First-principles data

compound	case	method	remark	shortest N-Al bond distance [Å]	largest bond length d(N–Al) [Å]	length of the N-Ge bond to the adsorbed species [Å]
clean AlN(10-10) slab	surface N atom (bonded to 3 Al, and to Ge of the adsorbate; level with the adsorbate-free surface's top heavy atom) beside reacted GeH4 (split into GeH3 (on N) and H (on Al)), 1.08 nm⁻² coverage	r²SCAN+rVV10	other products may be lower	1.90	1.95	1.85